| Compound | Space group | Functional | Mean electron effective mass [m_e] |
|---|---|---|---|
| Cd8SeS3Te4 | C2 | DFT-PBEsol | 0.07 |